With BEEF-vdW, we obtain for VTe2 (P-3m1) (on the lattice of SnTe2) a lowest optical phonon at the zone centre (negative if imaginary) of 61.89 cm⁻¹. Calculations on monoclinic gallium(III) sulfide (Cc, No. 9) (-1% uniaxial strain along [010]) with r2SCAN yield an energy relative to the unstrained cell of 0.393 meV/atom and a uniaxial stress, positive in tension of -0.574 GPa. With WC, we obtain for MnCuAl (P4/nmm) a density of states within about 0.2 eV of the Fermi level of 0.622 states/eV per atom. Experimentally, unstrained SnS2 (4H, P63mc) has a = 3.645 Å. Experimentally, unstrained SnS2 (P-3m1) has a density of 4.5 g/cm³ (288 to 298 K). With r2SCAN+D3(BJ), we obtain for 4H-SnS2 (P63mc) (+1% biaxial strain in the (0001) plane) a lattice constant a of 3.695 Å, a lattice constant c of 11.80 Å, a density of 4.353 g/cm³, a mean distance to the nearest neighbour of 2.579 Å, a shortest distance from S to its first shell of neighbours of 2.578 Å and a longest distance from S to its first shell of neighbours of 2.579 Å. With r2SCAN, we obtain for tetragonal CrNi$_3$Zn$_2$ (P4/mmm, No. 123) (remark: without LO-TO splitting) a highest zone-center phonon of 299 cm⁻¹. Calculations on tetragonal Al$_4$Ti$_2$Zr (I4/mmm, No. 139) with r2SCAN+rVV10 yield a density of states within about 0.2 eV of the Fermi level of 0.680 states/eV per atom. With HSE06, we obtain for Ba2MgRh (R3m) (remark: doubtful: it includes the strain energy of another functional's geometry) a formation energy of -0.27 eV per atom. With PBEsol, we obtain for triclinic F$_6$HSnTl (P1, No. 1) a lowest optical phonon at the zone centre (negative if imaginary) of 37.25 cm⁻¹, a mean electronic relative permittivity of 2.357 and a long-wavelength refractive index (mean over directions) of 1.535. With DD-r2SCANH, we obtain for rhombohedral CdF$_6$Pb (R$\bar{3}$, No. 148) a calculated band gap of 6.92 eV. Calculations on monoclinic Al$_2$InN$_5$Sc$_2$ (C2/m, No. 12) (+2% biaxial strain in the (001) plane) with r2SCAN+D3(BJ)-ATM yield a mean electronic relative permittivity of 7.124 and a long-wavelength refractive index (mean over directions) of 2.669. With mBJ, we obtain for tetragonal AgF$_4$H$_2$K (I422, No. 97) (remark: doubtful) a hole mass (harmonic mean over directions) of 7.779 m_e. Calculations on tetragonal Au$_2$CuSbSe$_4$ (I$\bar{4}$2m, No. 121) with HSE06 yield a volume of 25.6 Å³ per atom.